When SiHCl₃ at Ni-terminated Ni₂Si(100) (δ phase, b < a < c axis convention) precovered by 13.4 Si per nm² (periodic surface cell of 1.05 square nanometres) is calculated with r²SCAN+rVV10//rev-vdW-DF2 (remark: the same calculation in rev-vdW-DF2 missed its lab check on clean surfaces), the adsorption energy E_ads (negative = bound) is -0.48 eV. When RuOF4 adsorbed on Ru(0001) precovered with 13.8 Al per nm² (1.02 nm² cell) is calculated with RPBE//rev-vdW-DF2 (remark: the same calculation in rev-vdW-DF2 missed its lab check on clean surfaces; an adsorbed state may be short-lived; it may split as it lands), the adsorption energy E_ads (negative = bound) is -6.35 eV and the change in adsorption energy relative to the clean surface (positive = weaker binding) is -3.37 eV. When the Ru(CO)₄ adsorbate on the aluminum-terminated (100) face of RuAl already covered by 14.9 additional aluminum atoms per square nanometer (periodic surface cell of 1.07 square nanometres) is calculated with rev-vdW-DF2 (remark: this method missed its lab check on clean surfaces; the layer is metastable), the adsorption energy E_ads (negative = bound) is -3.19 eV. We ran rev-vdW-DF2//r²SCAN+rVV10 on HNMe2 adsorbed on a free monolayer of MoSe2 (non-dissociative adsorption, θ = 0.66 nm⁻²) (remark: not checked against measurements) and found that its adsorption energy (negative if bound) is -0.36 eV. When Mo(PhMe)2 adsorbed on Mo(110) precovered with 9.1 O per nm² (1.75 nm² cell) is calculated with rev-vdW-DF2 (remark: this method missed its lab check on clean surfaces; includes a transfer of charge that depends on the cell, and is probably overstated), the adsorption energy E_ads (negative = bound) is -1.63 eV. We ran HSE06-D3//r²SCAN+rVV10 on AlMe2(OiPr) adsorbed on Ge(100)-(2×1), with one OH and one H on each dimer, and every OH on the same side of the row (non-dissociative adsorption, θ = 0.78 nm⁻²) (remark: not checked against measurements; counts from the monomer, though the vapour can be largely dimers) and found that its adsorption energy (negative if bound) is -1.94 eV. When AlH(CH₃)₂ adsorbed on Al/Ni-terminated NiAl(110) precovered with 3.0 (EtCp) per nm² (periodic surface cell of 1.64 square nanometres) is calculated with optB88-vdW//rev-vdW-DF2 (remark: the same calculation in rev-vdW-DF2 missed its lab check on clean surfaces), the adsorption energy E_ads (negative = bound) is -1.28 eV. We ran HSE06-D3//r²SCAN+rVV10 on bare m-ZrO₂(1̄11) with adsorbed GaCl₃ (non-dissociative adsorption, θ = 0.75 nm⁻²) (remark: not checked against measurements; counts from the monomer, though the vapour can be largely dimers) and found that its adsorption energy (negative if bound) is -3.11 eV. We ran RPBE//rev-vdW-DF2 on AlH3(N(CH3)3) adsorbed on Al/Co-terminated CoAl(110) precovered with 6.6 Cl per nm² (periodic surface cell of 0.91 square nanometres) (remark: the same calculation in rev-vdW-DF2 missed its lab check on clean surfaces; the layer rearranges into a higher form than its reference, and a lower one may exist) and found that its adsorption energy E_ads (negative = bound) is -1.54 eV. We ran r²SCAN+rVV10 on bare m-HfO₂(001) with adsorbed XeF₂ (non-dissociative adsorption, θ = 0.95 nm⁻²) (remark: not checked against measurements; the surface is metastable, as it has a lower form; at best metastable, as a reacted form is lower in r2SCAN+rVV10) and found that its adsorption energy (negative if bound) is -0.94 eV. When SiF3N(CH3)2 adsorbed on Ni/Si-terminated NiSi(010) (axes b < a < c) is calculated with RPBE//rev-vdW-DF2 (remark: the same calculation in rev-vdW-DF2 missed its lab check), the adsorption energy E_ads (negative = bound) is 0.64 eV and the formation energy against CH₄(g), NH₃(g), SiH₄(g), HF(g) and H₂(g) is -1.01 eV. We ran optB88-vdW//rev-vdW-DF2 on the NO adsorbate on Rh(100) (remark: the same calculation in rev-vdW-DF2 missed its lab check) and found that its adsorption energy E_ads (negative = bound) is -2.69 eV and its ΔE_f (vs. NH₃(g), H₂O(g), H₂(g)) is 1.41 eV. We ran rev-vdW-DF2 on SiH2Cl2 adsorbed on Si-terminated TaSi2(10-12) precovered with 6.5 I per nm² (1.53 nm² cell) (remark: this method missed its lab check on clean surfaces; the surface itself rearranges; an adsorbed state may be short-lived; it may split as it lands; the search may have missed a lower arrangement of the layer) and found that its adsorption energy E_ads (negative = bound) is -0.35 eV. When SiMe3(NHSiMe3) adsorbed on bare hexagonal La2O3(0001) (non-dissociative adsorption, θ = 0.83 nm⁻²) is calculated with r²SCAN+rVV10 (remark: not checked against measurements), the adsorption energy (negative if bound) is -0.87 eV. When bare m-WO₃(001) with adsorbed NH₂ (non-dissociative adsorption, θ = 0.92 nm⁻²) is calculated with HSE06-D3//r²SCAN+rVV10 (remark: not checked against measurements), the adsorption energy (negative if bound) is -1.12 eV. When ZrCp(NMe2)3 adsorbed on bare GaAs(110) (non-dissociative adsorption, θ = 0.74 nm⁻²) is calculated with ωB97M-V//r²SCAN+rVV10 (remark: the same calculation in r2SCAN+rVV10 missed its lab check), the adsorption energy (negative if bound) is -1.75 eV. We ran ωB97M-V//r²SCAN+rVV10 on Si2Cl6 adsorbed on GaN(0001), with OH on three in four of the top Ga atoms and H2O on the rest (coverage 0.95 per nm², intact) (remark: not checked against measurements; partly dissociated, with a bond stretched by over 18%; the slab has an unscreened polarization field; the surface is metastable, as it has a lower form; at best metastable, as a reacted form is lower in r2SCAN+rVV10; a bond of the surface opens) and found that its adsorption energy (negative if bound) is -0.90 eV. We ran r²SCAN+rVV10//rev-vdW-DF2 on TaI₅ adsorbed on an aluminum-terminated Al₃Ta(110) slab precovered with 5.7 iodine atoms per nm² (periodic surface cell of 1.4 square nanometres) (remark: the same calculation in rev-vdW-DF2 missed its lab check on clean surfaces) and found that its adsorption energy E_ads (negative = bound) is -0.75 eV. When AlH(CH₃)₂ on Al/Sc-terminated Al₃Sc(111) with 10.3 preadsorbed Sc atoms per nm² (periodic surface cell of 1.16 square nanometres) is calculated with r²SCAN+rVV10//rev-vdW-DF2 (remark: the same calculation in rev-vdW-DF2 missed its lab check on clean surfaces; the program warned about an electronic state; it may split as it lands), the adsorption energy E_ads (negative = bound) is -2.95 eV. When CH3F adsorbed on Si/Ti-terminated Ti5Si3(0001) is calculated with rev-vdW-DF2 (remark: this method missed its lab check; the program warned about an electronic state), the adsorption energy E_ads (negative = bound) is -0.58 eV and the ΔE_f (vs. CH₄(g), HF(g), H₂(g)) is 0.53 eV. We ran rev-vdW-DF2 on atomic F adsorbed on Ru/Si-terminated CsCl-type RuSi(110) precovered with 15.4 F per nm² (periodic surface cell of 0.97 square nanometres) (remark: this method missed its lab check on clean surfaces; the surface itself rearranges; the layer rearranges into a lower form than its reference; an adsorbed state may be short-lived; the layer has a lower arrangement that the search missed; the search may have missed a lower arrangement of the layer; may include a further rebuilding of the surface; the layer is metastable) and found that its adsorption energy E_ads (negative = bound) is -3.98 eV. When AlH(CH3)Cl adsorbed on Al/Cu-terminated η2-CuAl(001) (axes b < c < a) is calculated with RPBE//rev-vdW-DF2 (remark: the same calculation in rev-vdW-DF2 missed its lab check), the adsorption energy E_ads (negative = bound) is -1.37 eV and the formation energy referenced to solid Al and gas-phase CH₄, HCl and H₂ is -1.36 eV. We ran r²SCAN+rVV10 on O₂ adsorbed on amorphous Si₃N₄ with 4.3 F and 4.3 NH per nm² (non-dissociative adsorption, θ = 0.86 nm⁻²) (remark: not checked against measurements; one small patch, and a learned potential made the glass; the surface is metastable, as it has a lower form; at best metastable, as a reacted form is lower in r2SCAN+rVV10) and found that its adsorption energy (negative if bound) is -0.20 eV. When IrCl₃ adsorbed on Ir(111) with a precoverage of 7.8 CH₃ nm⁻² (periodic surface cell of 1.03 square nanometres) is calculated with optB88-vdW//rev-vdW-DF2 (remark: the same calculation in rev-vdW-DF2 missed its lab check on clean surfaces), the adsorption energy E_ads (negative = bound) is -1.94 eV. We ran RPBE-D3//r²SCAN+rVV10 on MoCl₅ on amorphous Al₂O₃ bearing 7.2 nm⁻² F (non-dissociative adsorption, θ = 0.90 nm⁻²) (remark: not checked against measurements; one small patch, and a learned potential made the glass; the surface is metastable, as it has a lower form; at best metastable, as a reacted form is lower in r2SCAN+rVV10) and found that its adsorption energy (negative if bound) is -1.25 eV. When TaF₅/Si(100)-(2×1)-Cl (one Cl bonded to each dimer atom) (non-dissociative adsorption, θ = 0.85 nm⁻²) is calculated with rev-vdW-DF2//r²SCAN+rVV10 (remark: not checked against measurements; counts from the monomer, though the vapour can be largely dimers; at best metastable, as a reacted form is lower in r2SCAN+rVV10), the adsorption energy (negative if bound) is -0.21 eV. When Si3H8 adsorbed on Si-terminated C54-TiSi2(111) precovered with 1.7 C6H6 per nm² (1.82 nm² cell) is calculated with RPBE//rev-vdW-DF2 (remark: the same calculation in rev-vdW-DF2 missed its lab check on clean surfaces; a pose with a barely broken bond is lower; an adsorbed state may be short-lived; it may split as it lands), the adsorption energy E_ads (negative = bound) is 0.50 eV. When TiCl₃ adsorbed on an aluminum-terminated Al₃Ti(110) slab precovered with 10.7 carbon atoms per nm² (periodic surface cell of 1.4 square nanometres) is calculated with r²SCAN+rVV10//rev-vdW-DF2 (remark: the same calculation in rev-vdW-DF2 missed its lab check on clean surfaces; the surface itself rearranges; a ligand has nearly left the adsorbed molecule; the layer has a lower arrangement that the search missed; may include a further rebuilding of the surface), the adsorption energy E_ads (negative = bound) is -4.61 eV. We ran r²SCAN+rVV10//rev-vdW-DF2 on adsorbed AlBrCl₂ on the Al-terminated ZrAl₃(110) slab in the D0₂₃ structure (remark: the same calculation in rev-vdW-DF2 missed its lab check) and found that its adsorption energy E_ads (negative = bound) is -2.35 eV and its formation energy referenced to solid Al and gas-phase HBr, HCl and H₂ is -5.48 eV. We ran r²SCAN+rVV10//rev-vdW-DF2 on the Cl adatom on PF₃-precovered, Si-terminated CoSi₂(111) (1.8 PF₃ per nm²) (periodic surface cell of 1.12 square nanometres) (remark: the same calculation in rev-vdW-DF2 missed its lab check on clean surfaces) and found that its adsorption energy E_ads (negative = bound) is -3.20 eV and its change in adsorption energy relative to the clean surface (positive = weaker binding) is 0.17 eV. We ran rev-vdW-DF2//r²SCAN+rVV10 on HNMe2 adsorbed on α-quartz SiO2(0001) with 9.7 F per nm² (coverage 0.70 per nm², intact) (remark: not checked against measurements) and found that its adsorption energy (negative if bound) is -0.82 eV. We ran r²SCAN+rVV10 on Pt(111) with adsorbed HCOOH and no other surface species or termination layer (non-dissociative adsorption, θ = 0.94 nm⁻²) (remark: this method missed its lab check) and found that its adsorption energy (negative if bound) is -0.77 eV.